DFT results

[HSE06] Pd2B (Pnnm), Li substituting for Pd, 1 in 16: substitution energy = 0.7 eV
[LDA] Co2FeSi (Fm-3m), Al substituting for Co, 1 in 16 (remark: doubtful: it includes the strain energy of another functional's geometry): substitution energy = 1.0 eV
[PBEsol] Ba3SiO5 (I4/mcm), Cd substituting for Si, 1 in 4: substitution energy = 10.1 eV
[LDA] bridgmanite (MgSiO3) (Pnma), Se_O center (4-fold site), 1 in 24 (remark: doubtful: it includes the strain energy of another functional's geometry): substitution energy = 9.0 eV
[HSE06] monoclinic ordered Cd0.8Zn0.2S0.2Te0.8 (Cm), Bi_Te center (site 2 of 4), 1 in 12: substitution energy = 2.3 eV
[r2SCAN] orthorhombic Ru6GeSi5 (Pmmm), Ag_Ru center (14-fold site), 1 in 12: substitution energy = 3.7 eV
[LDA] TlSe-type In0.5Ga0.5Te, Se_Ga center, 1 in 8: substitution energy = 1.7 eV
[N12] rhombohedral SnZnRh4Sc2 (R-3m), In_Zn center, 1 in 4 (remark: doubtful: it includes the strain energy of another functional's geometry): substitution energy = 0.0 eV
[PBEsol] orthorhombic VNbO5 (Pnma), In_V center, 1 in 4: substitution energy = 8.2 eV
[r2SCAN] monoclinic ordered Cd0.5Zn0.5Te (C2), Ag_Cd center (site 2 of 3), 1 in 9: substitution energy = 1.4 eV
[r2SCAN+D3(BJ)-ATM] monoclinic Ga6As5Sb (Pm), In_Ga center (site 2 of 6), 1 in 24: substitution energy = 0.2 eV
[PET-OMat-S (machine-learned potential)] SrPtCuGa2 (Cmme), Ge substituting for Ga (5-fold site), 1 in 12: substitution energy = -0.1 eV
[HSE06] ScAgZn2 (Fm-3m), La substituting for Sc, 1 in 8 (remark: doubtful: it includes the strain energy of another functional's geometry): substitution energy = 0.5 eV
[r2SCAN+D4] orthorhombic ordered In0.25Ga0.75N (Pmm2), P_N center (next to 2 Ga and 2 In), 1 in 16: substitution energy = 1.9 eV
[PBEsol] Cu2FeSnS4 (I-42m), Zn substituting for Cu, 1 in 8 (remark: not the ground state): substitution energy = -0.4 eV
[HSE06] BaScCuS3 (Cmcm), As substituting for S (6-fold site), 1 in 18 (remark: doubtful: it includes the strain energy of another functional's geometry): substitution energy = 3.1 eV
[LDA] cubic Sc2SrO4 (Fd-3m), Sn_Sc center, 1 in 8 (remark: doubtful: it includes the strain energy of another functional's geometry): substitution energy = 6.1 eV
[rev-vdW-DF2] cubic Ir6Sc2B (Fm-3m), Y_Sc center, 1 in 8 (remark: doubtful: it includes the strain energy of another functional's geometry): substitution energy = 0.6 eV
[PET-OMat-S (machine-learned potential)] tetragonal Ru6MoNb (P4/mmm), Zr_Nb center, 1 in 4: substitution energy = -0.2 eV
[BEEF-vdW] PdSe2 (Pa-3), O substituting for Se, 1 in 16: substitution energy = -0.1 eV
[SCAN+rVV10] ordered InGaS1.5Te1.5, P_S center (site 1 of 3) in a sheet, 1 in 6 (remark: doubtful: it includes the strain energy of another functional's geometry): substitution energy = 1.6 eV
[r2SCAN+SOC] trigonal Zr5Te6 (P-3m1), La_Zr center (site 1 of 4), 1 in 15 (remark: doubtful: it includes the strain energy of another functional's geometry): substitution energy = -0.6 eV
[PBEsol] orthorhombic Al3PtTaTi (Amm2), Ni_Pt center, 1 in 6: substitution energy = 1.1 eV
[HSE06] orthorhombic SnZn5Ti2 (Pbam), Mo_Ti center, 1 in 8: substitution energy = 0.9 eV